Al₆Re (space group #63), vacancies created by randomly removing Re atoms, 6.1 per 100 lattice sites, or 43% of the Re sites, atoms at rest, averaged over directions | PBEsol + Kubo-Greenwood (remark: not checked against measurements; the perfect host distorts too) | residual electrical resistivity: 82.3 micro-ohm cm | ρ_res/c (c = defect concentration): 13 μΩ cm per % of sites
β-Ga2O3 (space group C2/m), Be on Ga's site, charge -1, on the Ga site with 4 O at 1.84 to 1.87 Å, atom: O with 1 Be at 1.68 Å and 2 Ga at 1.92 Å, 1.7 Å from the defect | DFT-r2SCAN | net Bader charge on O in the ground state: -1.42 e | change in O Bader charge relative to the perfect crystal: -0.12 e
Σ5 (310)[001] symmetric tilt grain boundary in bcc Mo, pulled along its normal at 0 K with the lateral lattice held, 26-site bicrystal 3.2 Å across at its narrowest with boundaries 13 Å apart, 450 eV cutoff, strain counted from the clean bicrystal's length, tension positive | DFT-PBEsol (remark: not fully relaxed) | normal stress at 15% strain: 18.9 GPa
amorphous In-Ga oxide (In:Ga = 1:5), O atom (bonded to 3 Ga at 1.89 to 1.97 Å), defect-free, quenched sample 1 | HSE06 on r2SCAN geometries (remark: such values missed their lab check; a learned potential made the glass) | ¹⁷O quadrupolar coupling constant C_Q: 7.40 MHz
decomposition of adsorbed MoO₂ to adsorbed MoO and adsorbed O on silicon-terminated tetragonal MoSi₂(112) with 12.1 preadsorbed oxygen atoms per square nanometer, 1.24 nm² cell | optB88-vdW//rev-vdW-DF2 (remark: the same calculation in rev-vdW-DF2 missed its lab check on clean surfaces' barriers; the surface itself rearranges; the layer rearranges into a higher form than its reference, and a lower one may exist; an adsorbed atom has sunk below the surface; the layer has a lower arrangement that the search missed; may include a further rebuilding of the surface; the products may have a lower form, or attract) | activation energy of the reverse reaction from the separately adsorbed products: 0.75 eV
ZnF2(110), reaction Zn* + NH3(g) → Zn(NH3)* at a top Zn atom (originally bonded to 5 F), 1.65 nm² cell | RPBE//r2SCAN+rVV10 (remark: not checked against measurements) | ΔE of ligand uptake: -0.96 eV
the aqueous cleavage of the Si-Si bond of SiH2(OH)-SiH3 (a cluster model of silicon) by F⁻, 3 further explicit waters, etchant at 1 mol/L, associative path | LC-ωPBE-D3(BJ)/SMD//B3LYP-D4 (remark: this method missed its lab check; in ωB97M-V/SMD it lies below a neighboring minimum, so is no barrier from that side) | ΔG(separated reactants → H-transfer TS3) at 25 °C: 65.0 kJ mol⁻¹
Al (space group #225), brittle cleavage along a (111) sheet of Li solutes occupying Al lattice sites, 3.63 Li per nm² or 1 per 4 primitive cells of the plane, neutral cell, cut between atomic planes 2.30 Å apart | r2SCAN+rVV10 on r2SCAN geometries (remark: the same calculation in r2SCAN missed its lab check) | change in relaxed ideal work of fracture per Li atom (energy at the new surface minus that in the bulk, negative if embrittling): -0.29 eV | relative change in relaxed work of separation with respect to the pure crystal: -7.6 %
bare rutile SnO2(110), ligand transfer O* + CCl4 → O-CCl3* + Cl*, which hands Cl to a top Sn atom (originally bonded to 5 O), 1.29 nm² cell | rev-vdW-DF2//r2SCAN+rVV10 (remark: not checked against measurements; sensitive to the slab's thickness; the saddle covers only part of the step; the saddle may be that of another motion) | intrinsic activation energy (relative to the adsorbed reactant): 0.50 eV | saddle-point energy relative to the separated reactants: -0.21 eV | overall barrier (largest rise from any state to a later one): 0.50 eV
complex of hydrogen with a Ge dangling bond (back-bonded to 2 Ge + 1 O) in the near-interface region of SiO₂ on Ge(001), 0.6 Å into the Ge from interface 1 | DFT-r2SCAN (remark: one site in one model; a lower structure may be missing; not checked against measurements) | energy of passivation with H₂ molecules as the source or sink of atoms (EF midway between the Ge VBM and CBM, negative if exothermic): -0.50 eV
Hf₀.₅Zr₀.₅O₂:Ba (3.12 cat%) in the monoclinic P21/c phase with compensating V_O on 1.56% of sites, clamped to the polar phase's (001) plane at -2% biaxial strain, in its own lowest orientation, one quasi-random Zr16Hf15BaO63 cell | r2SCAN+rVV10 (remark: not checked against measurements) | tr(ε^S)/3 (static, relative): 18.0 | clamped out-of-plane static dielectric constant with the long axis normal to the film and the 2-fold axis in-plane: 15.8 | mean high-frequency relative permittivity: 4.77 | smallest principal component of the clamped static dielectric tensor: 15.3 | middle principal static relative permittivity at fixed strain: 19.1 | largest principal static relative permittivity ε^S: 19.6
a-Al₂O₃ (7.2 F/nm²), F atom (bonded to Al of the surface; one of 2 alike) of reacted NF3 (split into NO (with O from the slab, with no bond to the surface) and 3 × F (on Al)), coverage 0.90 per nm² | HSE06 ΔSCF on r2SCAN+rVV10 geometries (remark: not checked against measurements; one small patch, and a learned potential made the glass; the surface is metastable, as it has a lower form; other products may be lower; less sure, as electrons probably drifted into a level that the hole pulls down) | F 1s binding energy shift relative to F bonded to N in gas-phase NF₃: -3.05 eV
Au (space group Fm-3m), Pt on Au's site | PBEsol + defect scattering theory (remark: spin-orbit coupling would change it) | dρ_0/dc (c → 0): 0.681 μΩ cm per at.%
Ni₂Si(102) slab (space group #62), outer planes as cut: Ni2/Ni/Ni/Si at depths of 0.0/0.5/0.9/1.1 Å, axes: 5.0 × 3.7 × 7.0 Å | optB88-vdW//rev-vdW-DF2 (remark: not checked against measurements) | work function Φ: 4.96 eV; vs measured: Ni2Si (Pnma): work function = 4.94 eV
gas-phase dissociative electron attachment e⁻ + ZnMe(iPr) → Zn(iPr) + CH3⁻ | ωB97M-V//ωB97X-D3(BJ) (remark: not checked against measurements) | Eth (thermochemical, 0 K): 2.98 eV
the gas-phase reaction Hf(CH3O)(MeCp)2(CH3) + cyclo[NHSiH2NHSiH2] → Hf(cyclo[NSiH2NHSiH2])(CH3O)(MeCp)2 + CH4, second reactant: a molecular model of a silazane ring of two Si; surface modeled: silicon nitride | PBE0-D3(BJ)//ωB97X-D3(BJ) (remark: not checked against measurements; a structure keeps a stray imaginary mode) | activation enthalpy ΔH‡ at 298 K for the singlet pathway from isolated reactants: 52.5 kJ mol⁻¹
gaseous PHBr2⁺, doublet, cation of: dibromophosphine | ωB97X-D3(BJ) | charge on the P atom from Hirshfeld population analysis (HPA): 0.40 e | charge on the H atom from Hirshfeld population analysis (HPA): 0.10 e | Hirshfeld (stockholder) charge of each Br atom: 0.25 e | Hirshfeld ρs(P): 0.56 | Hirshfeld ρs(H): 0.06 | Hirshfeld ρs per Br atom: 0.19
amorphous gallium-zinc oxide (1:2 Ga:Zn), metal with the most spin at an O vacancy (charge +1) | LAK on r2SCAN geometries (remark: not checked against measurements; a learned potential made the glass; the isotropic part lacks core polarization; such forms are almost never the stable ones; some sites may ionize in a larger cell; some sites aren't minima in HSE06) | isotropic ⁶⁷Zn hyperfine coupling (mean over 8 sites where that is Zn): 298 MHz | isotropic ⁶⁷Zn hyperfine coupling (lowest of 8 sites where that is Zn): 183 MHz | isotropic ⁶⁷Zn hyperfine coupling (highest of 8 sites where that is Zn): 546 MHz | scatter (1σ) of the isotropic ⁶⁷Zn hyperfine coupling (over 8 sites where that is Zn): 114 MHz
hydroxylated α-cristobalite SiO₂(101) with 4.9 single silanols per nm², etch step (*O)3Si(OH) + HCl(g) → (*O)2SiCl(OH) + *OH (HCl breaking the Si-O back bond), 1.63 nm² cell | ωB97M-V//r2SCAN+rVV10 (remark: not checked against measurements) | adsorption energy before reaction (negative if bound): -0.33 eV | reaction energy from the separated reactants to the product: 0.86 eV | lowest reaction energy found among the sites, separated reactants to product: 0.04 eV
amorphous In-Ga oxide (In:Ga = 1:2), O atom (bonded to 2 In and 2 Ga at 1.96 to 2.18 Å), defect-free, quenched sample 1 | LAK on r2SCAN geometries (remark: such values missed their lab check; a learned potential made the glass) | ¹⁷O quadrupolar coupling constant C_Q: -3.27 MHz
the product complex of the gas-phase ligand exchange Hf(CH3O)4 + AlH3 → HfH(CH3O)3 + AlH2(CH3O), singlet | ωB97X-D3(BJ) | ΔS with respect to the free reactants at 298 K and 1 bar: -152.9 J/(mol K) | length of the extra oxygen-aluminum bond connecting the two reaction partners: 1.83 Å | Mayer bond order of the additional O–Al bond between the two reactants: 0.65 | Hirshfeld fragment charge (first reactant): 0.16 e
3C-SiC (space group F-43m), B on C's site next to B on C's site, in its lowest form at each charge | DFT-HSE06 (remark: not checked against measurements) | V_rel (q = -1, EF = VBM): 9.8 Å3 | relaxation volume at charge -1, Fermi level at the bottom of the conduction band: 10.2 Å3 | min. slope of formation energy vs. (001) biaxial tensile strain across orientational variants of the defect, q = -1, EF = VBM: -222 meV/% | biaxial strain coefficient of the defect formation energy ((001) plane, tensile positive), highest value over all orientations, charge state -1, Fermi energy at the valence-band edge: -120 meV/% | rate of change of the formation energy with uniaxial-stress tensile strain along [110], q = -1, Fermi energy at the valence band edge, lowest value over orientations: -122 meV/% | upper limit over orientations of the formation energy vs. tensile strain slope, uniaxial stress along [110], charge -1, Fermi energy at the valence band edge: -5 meV/%
interstitial H near the interface of HfO2/SiO2 on Si0.75Ge0.25(001) strained to Si, 1.6 Å into the amorphous SiO2 from interface 4, the lower (001) face of Si0.75Ge0.25 against SiO2, bonded to 1 O at charge +1, bonded to 1 Si at charge -1 | DFT-r2SCAN (remark: one site in one model; shallow levels aren't counted; probably a metastable form) | equilibrium trap charge state with the Fermi level at Ev of Si₀.₇₅Ge₀.₂₅: 1 e | charge state with the lowest formation energy for EF at the CBM of Si₀.₇₅Ge₀.₂₅: -1 e
one Cl atom filling a monovacancy 1.8 Å beneath the Ir(100) surface | BEEF-vdW on rescaled rev-vdW-DF2 geometries (remark: the same calculation in rev-vdW-DF2 missed its lab check on pure metals; the real surface reconstructs, unlike this one; metastable, as the impurity lies over 1 eV lower away from the site) | E_sub (Cl from HCl(g) − ½H₂(g), Ir to Ir(s)): 5.26 eV | segregation energy relative to the equivalent site 3.8 Å below the surface (negative if this site is favored): 0.18 eV
Si DB backed by three C atoms near the 4H-SiC(1-100)/SiO₂ interface, 0.2 Å into the 4H-SiC from interface 1, total charge 0, reaction: Si• + H2 → Si-H + H | RPBE (remark: one path at one site in one model; a doubtful saddle; no saddle lies above both ends; the same calculation in HSE06 missed its lab check) | saddle-point energy relative to the neutral dangling bond and H₂ at infinite separation: 1.32 eV
TaSi2 (space group P6222), interstitial Pt | optB86b-vdW on r2SCAN geometries (remark: not checked against measurements) | dissolution energy of Pt, referenced to bulk Pt: 2.59 eV
ZnInGaO4 (space group R3m), Y on Ga's site, ordered model, neutral, averaged over directions | HSE06 (partly with r2SCAN force constants) + T-matrix and Boltzmann transport (remark: the same calculation in r2SCAN missed its lab check; the real, disordered material conducts heat much less well) | lattice thermal conductivity κL (300 K, 1e17 defects/cm³): 25.4 W m-1 K-1 | lattice thermal conductivity κL (300 K, 1e18 defects/cm³): 25.4 W m-1 K-1 | phonon contribution to the thermal conductivity at room temperature with 1 × 10¹⁹ defects per cm³: 25.1 W m-1 K-1 | lattice thermal conductivity at room temperature for a defect concentration of 1 × 10²⁰ cm⁻³: 23.0 W m-1 K-1 | lattice thermal conductivity at room temperature for a defect concentration of 1 × 10²¹ cm⁻³: 16.7 W m-1 K-1
Si₄O₅N₂ glass, one N2 molecule, at one cell's lowest site, centred 2.75 Å from the nearest atom of the undisturbed glass, closest contact N to O 2.72 Å | PBE0-D3(BJ) on r2SCAN+rVV10 geometries (remark: not checked against measurements; a learned potential made the glass) | solution energy (relative to the free gas, negative if bound): -0.06 eV
non-crystalline SiCN hydrogenated to 39 at.% H (cell formula Si₃₆N₂₂C₂₈H₅₄), reaction Si-N + H2S → Si-SH + H-N of one molecule with one Si-N bond, at one 1.81 Å bond picked as typical, with the attacked Si bonded to 1 H, 1 N and 2 C, and the leaving N to 3 Si at angles of 109° and 123° to the bond | r2SCAN+rVV10 (remark: this method missed its lab check on reaction energies; the glass is a bond-switching model; includes a lasting rearrangement of the glass) | reaction free energy (25 °C, 1 bar of each gas): 0.88 eV | reaction free energy (400 °C, 1 bar of each gas): 1.51 eV | reaction free energy (900 °C, 1 bar of each gas): 2.31 eV
third intermediate in the aqueous cleavage of the Si-Si bond of SiF-Si across the dimer of a nine-atom cage cut from Si(100) and capped with H (a cluster model of silicon) by F⁻, 3 further explicit waters, etchant at 1 mol/L, associative path; at this point: with the bond broken and a new group on the center | ωB97M-V/SMD//B3LYP-D4 | IAO atomic charge at the Si centre: 1.17 e | leaving Si atom charge (IAO): -0.44 e | WBI of the newly formed Si–O bond: 0.28
Ti + Sn system (two neutral atoms in free space), lowest electronic state found, the interaction energy over the bare nuclei's repulsion | scalar-relativistic r2SCAN (remark: not checked against measurements; r2SCAN's free Ti atom has a configuration that isn't the lowest in CCSD(T)) | screening function φ(1 Å): 0.0100 | screening function φ(1.1 Å): 0.00744 | screening function φ(1.2 Å): 0.00542 | screening function φ(1.3 Å): 0.00391 | screening function φ(1.4 Å): 0.00278 | screening function φ(1.5 Å): 0.00194
monoclinic ZrO₂, F interstitial paired with a H interstitial, charge +1, spin 1/2, about C1 symmetry, nucleus: Zr with 7 O at 2.07 to 2.24 Å, 2.19 Å from the atom with the most spin | r2SCAN on HSE06 geometries (remark: the isotropic part is numerically unsure by about 3 MHz; the isotropic part lacks core polarization; in a test radical the isotropic part was over 25% off the all-electron value) | isotropic hyperfine parameter a for zirconium-91: 10.4 MHz